- a-Ga-Zn-O (cation ratio Ga:Zn = 1:2), O atom (bonded to 1 Ga and 3 Zn; 3.18 Å from the defect) at an O vacancy with one H 3.9 Å away (charge -1; as H on metal; the missing O was bonded to 4 Zn; the metals nearest to the vacant site are Zn at 1.6 Å, Zn at 1.8 Å, Zn at 1.9 Å, Zn at 2.1 Å and Zn at 2.9 Å): LAK on r2SCAN geometries (remark: such values missed their lab check; a learned potential made the glass; it may ionize in a larger cell; metals trap two of the electrons, and in HSE06 such forms are almost never as stable as charge +1; the sign means little, as η is near 1) nuclear quadrupole coupling constant C_Q of ¹⁷O 3.01 MHz
- zinc-blende indium monoantimonide (space group F-43m), Mn interstitial: r2SCAN+rVV10 Bader charge of the Mn atom in charge state +2 0.83 e
- lone Al adatom on an Mg-doped Al(111) surface (1/4 of top-layer sites substituted): r2SCAN+rVV10 (remark: the added element's arrangement is assumed) nearest Al neighbor distance in the transition-state geometry of the most favorable hop 2.51 Å, saddle-point height over the outermost atom of the clean surface, lowest-energy hopping path 1.78 Å, magnitude of the adatom's Hirshfeld magnetic moment (spin only) at the easiest hop's transition state 0.00 μB
- Si (space group Fd-3m), interstitial Fe at the Frank partial of vacancy type, Burgers vector 1/3⟨111⟩, line along ⟨110⟩, fault plane (111), core structure: 5/7 ring, with every atom fourfold, one defect per 15.4 Å of line: r²SCAN d_min(Fe–X) in bulk, X = any neighboring atom, charge state +1 2.41 Å, Löwdin charge of Fe in the bulk, charge state +1 0.77 e, Hirshfeld μ(Fe), bulk site, charge state +1 2.46 μB
- interstitial In near the interface of amorphous Al2O3 on amorphous InGaZn4O7, 4.6 Å into the amorphous Al2O3 from interface 1, bonded to 5 O at charge +3, bonded to 1 Al + 3 O at charge +1, Fermi level at the VBM of amorphous InGaZn4O7, against tetragonal In: HISS (remark: one site in one model; includes a wider rearrangement of the stack; not converged with the cell's size; a hybrid's energy for a metal is a doubtful reference; not checked against measurements) formation energy (q = +3) -8.31 eV
- a-Si:H with C_H = 10 at.% (simulation cell: H12Si108), reaction Si-H + CH3OH → Si-OCH3 + H2 of one molecule with one Si-H bond, Si–H bond of 1.49 Å selected to give a low product energy, with 1 H and 3 Si around the attacked Si and 1 Si on the leaving H: r2SCAN+rVV10 (remark: barely checked against measurements; a learned potential made the glass; some cells of the glass have a lower form; probably about 0.2 eV too low, to judge by coupled cluster on molecules) transition state energy ETS (referenced to the free gas and pristine glass) 1.17 eV
- alpha-aluminium oxide, O monovacancy complexed with Y incorporated on the Al sublattice, charge -1, spin 1/2, about C1 symmetry, nucleus: Al with 5 O at 1.82 to 2.05 Å, 2.7 Å from the atom with the most spin: PBEsol on HSE06 geometries ²⁷Al CQ -9.92 MHz, atomic spin population (Voronoi partitioning) 0.203 electrons
- wurtzite AlN (space group P63mc), Be on Al's site next to Zr on Al's site, charge +1, spin 1/2, about C1 symmetry, nucleus: N with 4 Al at 1.89 to 1.90 Å, 2.87 Å from the atom with the most spin: PBEsol on HSE06 geometries isotropic hyperfine parameter A_iso of ¹⁴N 2.62 MHz, ¹⁴N anisotropic hyperfine constant b (A∥ = a + 2b) 3.18 MHz, CQ(¹⁴N) 0.30 MHz, atomic spin population (Voronoi partitioning) 0.060 electrons
- P substituting for Ni at the (111) twin boundary in MnP-type NiSi, 0.88 solute atoms per nm²: GGA-PBEsol (remark: not checked against measurements) E_seg at the most stable site vs. the same site type in bulk NiSi (negative if bound) -1.35 eV
- (101) surface of α-cristobalite SiO2 with 4.9 Q³ silanols per nm², reaction O-InEt2* + H2O → O-InEt(OH)* + C2H6 (co-reactant's ligand exchange; following O-H* + InEt3 → O-InEt2* + C2H6; the grafted In is bonded to one O and one OH of the surface), 1.63 nm² surface cell: transition-state theory on HSE06-D3(BJ)//r2SCAN+rVV10 with a CCSD(T) cluster correction (remark: r2SCAN+rVV10 missed its lab check on barriers) base-10 log of the elementary-step rate constant, in s⁻¹, from the adsorbed initial state at 300 °C 1.6, base-10 log of the elementary-step rate constant, in s⁻¹, from the adsorbed initial state at 400 °C 3.1
- tetragonal tin(IV) oxide (SnO2) (space group P4_2/mnm), rutile structure, shear on the (110) plane in the [001] direction, remaining stresses relaxed to zero: r²SCAN G (small strain) 99 GPa
- substitutional Y at the Al site in an amorphous Al2O3 stack between Mo(110) electrodes with 6.2 extra O/nm², amorphous Al2O3 region, 8.5 Å away from the last atomic plane of the electrode at interface 2, bonded to 4×O, 8.9×10¹³ cm⁻²: r²SCAN (remark: one site in one model; the defect moves or rebonds away from this site; includes a wider rearrangement of the stack; not checked against measurements) formation energy at the electrode's Fermi level (against hcp Y and fcc Al) 0.00 eV
- saturated GaN(10-10) with one Ga–NH2 bond per topmost Ga and one N–H bond per topmost N, band of the symmetric C-H stretch of CH3 bonded to Si (3 modes per cell) at the reacting site after the step N-H* + SiMe3(NMe2) → N-SiMe3* + HNMe2, 1.0 nm² supercell: r2SCAN+rVV10 (remark: the product may have lower forms) intensity-weighted band center in the harmonic approximation 3003 cm^-1, anharmonicity-corrected wavenumber (Morse model) 2875 cm^-1, vibrational wavenumber in the harmonic approximation with hydrogen exchanged for deuterium 2157 cm^-1
- CH2C(CH)CH2(ads) on NiAl(100) with Al termination: r2SCAN+rVV10//rev-vdW-DF2 (remark: the same calculation in rev-vdW-DF2 missed its lab check) ΔEf [CH4(g)/H2(g) reference] 2.42 eV
- the reaction Si2Cl6* → 2 SiCl3* on Si-terminated IrSi(011) (axes b < a < c) precovered with 5.1 F per nm², 1.57 nm² cell: r2SCAN+rVV10//rev-vdW-DF2 (remark: the same calculation in rev-vdW-DF2 missed its lab check on clean surfaces' barriers; only an estimate, as no saddle converged) Ea from the adsorbed reactant 2.73 eV, transition-state energy referenced to the vapour-phase reactant 2.05 eV
- cubic Y2O3 (space group Ia-3), Ti on Y's site, charge 0, spin 1/2, on the Y site with 6 O at a mean 2.28 Å, about S6 symmetry: r2SCAN on HSE06 geometries net unpaired spin on all oxygen atoms combined 0.08 electrons, net unpaired spin on all titanium atoms combined 0.90 electrons, net unpaired spin on all yttrium atoms combined 0.01 electrons
- tetragonal Al3 Ru2 (space group I4/mmm), He interstitial migration, (001) plane, fastest direction, P_He = 1 bar, dilute-solution assumption, ignoring compound formation: RPBE + harmonic transition-state theory on rescaled r2SCAN geometries and vibrations (remark: not checked against measurements; reaching this path from the most stable site may cost more) log₁₀[Φ/(atoms m⁻¹ s⁻¹)] at 100 °C -47.6, log₁₀[Φ/(atoms m⁻¹ s⁻¹)] at 400 °C -19.2, log₁₀[Φ/(atoms m⁻¹ s⁻¹)] at 800 °C -6.0
- polar o-ZrO2 co-doped on the cation sublattice with Al (6.25%) and Ta (6.25%), (001) film with εxx = εyy = 0% in the film plane, one Zr28Al2Ta2O64 SQS supercell, homogeneous reversal via space group Pbcm, O atoms traversing the cation planes: GGA-PBEsol (remark: not checked against measurements) polarization switching barrier 135.5 meV per formula unit, energy difference between the reversed and initial states at fixed dopant positions 2.4 meV per formula unit, Ps along c (ΔP/2) 74.2 μC/cm2
- diffusion of oxygen along the Σ5 (310)[001] symmetrical tilt grain boundary in body-centered cubic niobium: r²SCAN (remark: this method missed its lab check) diffusion barrier of interstitial O along [001] 0.48 eV, diffusion barrier of interstitial O along [1-30] 0.48 eV
- tetragonal titanium trialuminide (TiAl3) (space group I4/mmm), vacancy-assisted Bi migration, substituting for Al, as a complex with a vacant Al site: optB86b-vdW on r2SCAN geometries (remark: the same calculation in r2SCAN missed its lab check; an upper bound) diffusion activation energy at constant vacancy concentration 0.41 eV
- hydroxylated monoclinic HfO2(-111) slab carrying 2.3 bridging and 2.3 terminal OH groups per square nanometer, band of the Hf-O stretch of OH bonded to Al and Hf (one mode per cell) at the reacting site after the step O-H* + AlEt3 → O-AlEt2* + C2H6, 1.3 nm² supercell: GGA-PBEsol (remark: the product may have lower forms) mean bond distance of the stretching bonds 2.150 Å
- aqueous-phase reaction between SiH3(CH3) and H2O forming SiH2(OH)(CH3) and H2, 1 M undissociated species in pure water, implicit solvent only: DLPNO-CCSD(T)/CBS//B3LYP-D4 plus ωB97M-V/SMD solvation (remark: checked against only a few measurements) ΔG of reaction (25 °C) -64.5 kJ mol⁻¹
- the reaction NH3* → NH2* + H* on Ru(10-15) precovered with 2.2 tmm per nm², 1.35 nm² cell, tmm: trimethylenemethane: rev-vdW-DF2 (remark: this method missed its lab check on clean surfaces' barriers; the layer rearranges into a lower form than its reference; the layer has a lower arrangement that the search missed; counts from the reactant's rearranged layer; the top may be too high, as its layer is in a higher form than the reactant's; the search may have missed a lower arrangement of the layer) Ea from the adsorbed reactant 0.92 eV
- pristine Ir(111), band of the C-C stretch of CH bonded to two C and Ir (mixed with the C-C stretch of C bonded to three C; one mode per cell) at the reacting site after the step Pt(MeCp)Me3 → Pt(MeCp)Me2* + Me*, 1.0 nm² supercell: r2SCAN+rVV10 (remark: other bonds also changed, which the equation doesn't show; the product may have lower forms) mean bond distance of the stretching bonds 1.442 Å, Cartesian force constant of the bonded pair projected onto the bond axis 22.1 eV/Å², proportion of the band due to the named motion 32 %
- single In atom on freestanding pristine monolayer InSe: r2SCAN+rVV10 (remark: not checked against measurements; may not be converged) through-sheet diffusion barrier from where the atom lands 1.59 eV
- pristine Rh(111), band of the rock of CH3 bonded to two Rh (the lower in wavenumber of 2 such; one mode per cell) at the reacting site after the step AlMe3 → AlMe2* + Me*, 1.0 nm² supercell: rev-vdW-DF2 (remark: such values missed their lab check in r2SCAN+rVV10; the product may have lower forms) harmonic normal-mode frequency 649 cm^-1
- adsorbed TiI4 on a bare monoclinic ZrO2 (-111) surface, intact molecule, surface coverage 0.75 nm^-2: ωB97M-V//r2SCAN+rVV10 (remark: not checked against measurements; at best metastable, as a reacted form is lower in r2SCAN+rVV10) adsorption energy, defined as E(adsorbate/surface) − E(surface) − E(free adsorbate) -3.67 eV
- Ge on Ga's site near the interface of Si3N4 on the polar faces of GaN, 3.2 Å into the GaN from interface 1, the Ga face, (0001), of GaN against Si3N4: TASK (remark: one site in one model; a metastable level in HSE06; the same calculation in HSE06 missed its lab check) trap energy ET − EV for the 0/-1 transition, with respect to the GaN valence band 2.73 eV
- hydroxylated anatase TiO2(001) slab with 4.7 terminally bound OH per nm² of surface, C atom (bonded to 2 H and 2 C) of intact adsorbed Si(nPr)Cl3, areal coverage of 0.78 per square nanometer: r2SCAN ΔSCF on r2SCAN+rVV10 geometries (remark: not checked against measurements; the real surface's full reconstruction is left out) core-level C 1s binding-energy shift (relative to C bonded to 2 H and 2 C in gaseous Si(nPr)Cl3) -1.11 eV, initial-state part of the C 1s shift (relative to C bonded to 2 H and 2 C in gaseous Si(nPr)Cl3) -0.01 eV, final-state (screening) part of the C 1s shift (relative to C bonded to 2 H and 2 C in gaseous Si(nPr)Cl3) -1.10 eV
- near-interface Ga-O bond (regular, non-defective) in the Al2O3/GaN(0001) stack, 0.1 Å into the amorphous Al2O3 from interface 1, the Ga face, (0001), of GaN against Al2O3, total charge 0, reaction: among the atoms of Ga-O + HF, a step that breaks Ga-O, Al-F, O-H and Al-F and forms Ga-F, O-H, O-Al and O-Al: HISS (remark: one path at one site in one model; not checked against measurements) energy of the reaction-path starting point relative to the neutral site and HF at infinite separation -1.00 eV, EFS relative to neutral site + HF(g) 0.28 eV
- zinc-blende cadmium(II) telluride (space group F-43m), Sb incorporated on the Cd sublattice: HSE zero-phonon transition energy for hole capture by the q = 0 defect 1.36 eV, lattice relaxation energy for hole capture by the 0 charge state 0.62 eV, average vibrational quantum for hole capture by a center of charge 0 8 meV, lower limit of the Huang-Rhys parameter for hole capture at q = 0 74.1, classical barrier height Eb for nonradiative h⁺ capture at q = 0 0.22 eV, emission peak energy for radiative hole capture in charge state 0 0.74 eV
- reaction AlH3(N(CH3)3)* → AlH3* + N(CH3)3* on Al/Ir-terminated IrAl(110) precovered with 2.9 CH2CHCH2 per nm², 1.02 nm² surface supercell: optB88-vdW//rev-vdW-DF2 (remark: the same calculation in rev-vdW-DF2 missed its lab check on clean surfaces' barriers; a bond is so stretched that an adsorbate may be little more than its pieces; the barrier may be far too high, as the path may not begin at the reactant's lowest pose; only an estimate, as no saddle converged) Ea from the adsorbed reactant 0.70 eV